r²SCAN gives cubic IrCaP (P2₁3) an EFG tensor eigenvalue Vzz for Ir of 29.5 ×10²¹ V/m² and a ηQ(Ir) of 0.00. r²SCAN gives Ba2RhIrGa6 (C2/m) an EFG tensor eigenvalue Vzz for Ir of -9.94 ×10²¹ V/m², a ηQ(Ir) of 0.69, an absolute value of the nuclear quadrupole coupling constant of iridium of 196 MHz and a highest-frequency Ir NQR line of 106 MHz. r²SCAN predicts that tetragonal IrRhVMg (P4mm) has an EFG tensor eigenvalue Vzz for Ir of 15.0 ×10²¹ V/m² and a ηQ(Ir) of 0.00. r²SCAN predicts that cubic AuSr₆Ba₂ (Fm3̄m) has an EFG tensor eigenvalue Vzz for Sr of -4.22 ×10²¹ V/m², a ηQ(Sr) of 0.23, an absolute value of the nuclear quadrupole coupling constant of strontium of 31.1 MHz and a highest-frequency Sr NQR line of 5.16 MHz. r2SCAN+rVV10 predicts that tetragonal IrCs₃Cl₇ (P4/mbm) has an EFG tensor eigenvalue Vzz for Ir of -40.7 ×10²¹ V/m², a ηQ(Ir) of 0.00, an absolute value of the nuclear quadrupole coupling constant of iridium of 802 MHz and a highest-frequency Ir NQR line of 401 MHz. r²SCAN gives tetragonal AuCoSrP (P4/nmm) an EFG tensor eigenvalue Vzz for P of 0.18 ×10²¹ V/m². r²SCAN gives cubic Ir₄Yb₃Ge₁₃ (Pm3̄n) an EFG tensor eigenvalue Vzz for Ir of 6.56 ×10²¹ V/m², a ηQ(Ir) of 0.00, an absolute value of the nuclear quadrupole coupling constant of iridium of 129 MHz and a highest-frequency Ir NQR line of 64.7 MHz. r²SCAN predicts that tetragonal AuFeTi₂ (P4/mmm) has an EFG tensor eigenvalue Vzz for Au of -15.7 ×10²¹ V/m², a ηQ(Au) of 0.00, an absolute value of the nuclear quadrupole coupling constant of gold of 208 MHz and a highest-frequency Au NQR line of 104 MHz. r2SCAN+rVV10 gives monoclinic IrLa₄Te₂S (P2/m) an EFG tensor eigenvalue Vzz for Ir of -43.6 ×10²¹ V/m², a ηQ(Ir) of 0.23, an absolute value of the nuclear quadrupole coupling constant of iridium of 861 MHz and a highest-frequency Ir NQR line of 434 MHz. r²SCAN predicts that double perovskite OsCa₃O₆ has an EFG tensor eigenvalue Vzz for Os of -23.0 ×10²¹ V/m², a ηQ(Os) of 0.17, an absolute value of the nuclear quadrupole coupling constant of osmium of 479 MHz and a highest-frequency Os NQR line of 241 MHz. r²SCAN gives trigonal GaPtPdLa (P3̄m1) an EFG tensor eigenvalue Vzz for Pt of 16.0 ×10²¹ V/m² and a ηQ(Pt) of 0.00. r²SCAN predicts that RuRhPdPt (P4mm) has an EFG tensor eigenvalue Vzz for Pt of 3.30 ×10²¹ V/m² and a ηQ(Pt) of 0.00. r²SCAN gives Mo2Pd6Pt (C2/m) an EFG tensor eigenvalue Vzz for Pt of -13.4 ×10²¹ V/m² and a ηQ(Pt) of 0.37. r2SCAN+rVV10 predicts that monoclinic silver tetrafluoroaurate (C2/c) has an EFG tensor eigenvalue Vzz for Au of -18.8 ×10²¹ V/m², a ηQ(Au) of 0.48, an absolute value of the nuclear quadrupole coupling constant of gold of 249 MHz and a highest-frequency Au NQR line of 129 MHz. r²SCAN predicts that tetragonal AuTi₂ZrC (P4/mmm) has an EFG tensor eigenvalue Vzz for C of 0.19 ×10²¹ V/m². r²SCAN predicts that CaPtAl2Si (I4mm) has an EFG tensor eigenvalue Vzz for Pt of -22.6 ×10²¹ V/m² and a ηQ(Pt) of 0.00. r²SCAN gives CrNi5Pt6 (Immm) an EFG tensor eigenvalue Vzz for Cr of -0.51 ×10²¹ V/m², an absolute value of the nuclear quadrupole coupling constant of chromium of 1.86 MHz and a highest-frequency Cr NQR line of 0.934 MHz. r²SCAN predicts that orthorhombic Ir₂RhMg (Imm2) has an EFG tensor eigenvalue Vzz for Rh of 2.74 ×10²¹ V/m² and a ηQ(Rh) of 0.96. r²SCAN predicts that FeCoPt2 (I4/mmm) has an EFG tensor eigenvalue Vzz for Pt of 7.44 ×10²¹ V/m² and a ηQ(Pt) of 0.00. r²SCAN predicts that orthorhombic ZnIr₂B (Cmcm) has an EFG tensor eigenvalue Vzz for Ir of -11.5 ×10²¹ V/m², a ηQ(Ir) of 0.79, an absolute value of the nuclear quadrupole coupling constant of iridium of 227 MHz and a highest-frequency Ir NQR line of 125 MHz. r²SCAN predicts that Y4Cu3Au (Pmm2) has an EFG tensor eigenvalue Vzz for Au of 22.8 ×10²¹ V/m², a ηQ(Au) of 0.91, an absolute value of the nuclear quadrupole coupling constant of gold of 301 MHz and a highest-frequency Au NQR line of 170 MHz. r²SCAN gives LaPtIn2 (Cmcm) an EFG tensor eigenvalue Vzz for Pt of -7.14 ×10²¹ V/m² and a ηQ(Pt) of 0.99. r²SCAN predicts that orthorhombic PtRhNb (Cmcm) has an EFG tensor eigenvalue Vzz for Pt of 9.96 ×10²¹ V/m² and a ηQ(Pt) of 0.26. r²SCAN gives rhombohedral PtFe₃ (R3̄m) an EFG tensor eigenvalue Vzz for Pt of -10.8 ×10²¹ V/m² and a ηQ(Pt) of 0.00.